Computed values

According to PET-OMat-S (machine-learned potential), W-site Re (Re_W) in Cr1 Mo2 W1 in P4mm (on 1 of 8 sublattice sites) has a ΔE_sub of 0.1 eV. At the r2SCAN+D4 level, S-site As (As_S) (site 3 of 4) in Hg1 S4 Zn3 in Pm (on 1 of 16 sublattice sites) shows a ΔE_sub of 2.8 eV. According to r2SCAN meta-GGA, K-site Ba (Ba_K) (8-fold site) in K3 Nb1 O8 in I-42m (on 1 of 12 sublattice sites) has a ΔE_sub of -0.5 eV. At the r2SCAN meta-GGA level, Ta substituting for Nb in Nb3In in Pm-3n (1 in 24) shows a ΔE_sub of 0.1 eV. At the PET-MAD-S 1.6 (machine-learned potential) level, Si-site Zn (Zn_Si) in Mg1 Ni2 Si2 in I4/mmm (on 1 of 10 sublattice sites) shows a ΔE_sub of 0.8 eV. At the PET-OMAD-S (machine-learned potential) level, Zn-site Ga (Ga_Zn) in Sn2 Zn1 in I4/mcm (on 1 of 8 sublattice sites) (remark: doubtful: it relaxed to a cell whose proportions differ from the given one's by over 8%) shows a ΔE_sub of 0.0 eV. At the rMS-RPBEl level, Mg-site Rh (Rh_Mg) in wurtzite MgTe in P6_3mc (on 1 of 18 sublattice sites) (remark: doubtful: it includes the strain energy of another functional's geometry) shows a ΔE_sub of 3.3 eV. At the HSE06 hybrid DFT level, Sr-site Ba (Ba_Sr) in Na2 O2 Sr1 in P-3m1 (on 1 of 6 sublattice sites) shows a ΔE_sub of 0.5 eV. At the SOGGA level, Nb-site Ta (Ta_Nb) in Ge1 Mn3 Nb2 in P6_3/mmc (on 1 of 12 sublattice sites) (remark: doubtful: it includes the strain energy of another functional's geometry) shows a ΔE_sub of -0.1 eV. At the WC level, Y substituting for Sc in Sc2TiNbGe2 in P-4m2 (1 in 8) (remark: doubtful: it includes the strain energy of another functional's geometry) shows a ΔE_sub of 0.2 eV. At the r2SCAN meta-GGA level, P-site Se (Se_P) (site 1 of 2) in Al1 As2 B3 P2 in P3m1 (on 1 of 8 sublattice sites) shows a ΔE_sub of 1.8 eV. According to TPSS, Zr-site Hf (Hf_Zr) in N4 Ta2 Ti1 Zr1 in Pmm2 (1 in every 4, with -1% equibiaxial strain parallel to (001) in the ordered crystal's frame) (remark: doubtful: it includes the strain energy of another functional's geometry) has a ΔE_sub of -0.1 eV.